Calculated properties

At the r²SCAN level, an O atom (bonded to 2 In and 1 Zn; to 2 In and 2 Zn without the defect; 2.69 Å from the defect) at interstitial H (charge +1; as a hydroxyl; nearest metals Zn at 2.5 Å, Ga at 2.6 Å, Zn at 2.6 Å, In at 2.6 Å and In at 2.8 Å) in low-density amorphous InGaZnO4 (4.75 g/cm³) (remark: such values missed their lab check; a learned potential made the glass) shows a quadrupole coupling C_Q of ¹⁷O of 4.75 MHz and a field-gradient asymmetry η of 0.62.